First-principles data

Mg2Er (#227)
functional: HSE
remark: doubtful; without LO-TO splitting
top optical phonon: 341 cm⁻¹

Hf2AlSi2 (#71), (010) in-plane biaxial strain of -1.6%
functional: GGA-PBEsol
remark: without LO-TO splitting
top optical phonon: 452 cm⁻¹

ScNb2Zn6 (#191)
functional: PET-OMat-S (machine-learned potential)
remark: without LO-TO splitting
top optical phonon: 248 cm⁻¹

AsSeCl (#11)
functional: r2SCAN+D3(BJ)
remark: without LO-TO splitting
top optical phonon: 275 cm⁻¹

Cu6MgAl (#187)
functional: GGA-PBEsol
remark: without LO-TO splitting
top optical phonon: 332 cm⁻¹

Li5PS (#123), uniaxial strain ε = +0.8% along [001]
functional: GGA-PBEsol
remark: without LO-TO splitting
top optical phonon: 480 cm⁻¹

BaSr3O4 (Pm-3m), -2% biaxial strain in the (001) plane
functional: optB88-vdW
remark: without LO-TO splitting
top optical phonon: 339 cm⁻¹

Mn6InGaC2 (#225), uniaxial strain ε = +1% along [001]
functional: GGA-PBEsol
remark: without LO-TO splitting
top optical phonon: 713 cm⁻¹

ZnAsI (#63)
functional: HSE06+D3(BJ)
remark: without LO-TO splitting
top optical phonon: 291 cm⁻¹

Sc2YAl2N5 (R3m), -1.5% biaxial strain in the (0001) plane
functional: r²SCAN
remark: without LO-TO splitting
top optical phonon: 740 cm⁻¹

Ag7Sn (Fm-3m)
functional: HSE12
remark: without LO-TO splitting
top optical phonon: 159 cm⁻¹

BaCaNb2O6 (#225), at p = 7.5 GPa
functional: HSE
remark: without LO-TO splitting
top optical phonon: 803 cm⁻¹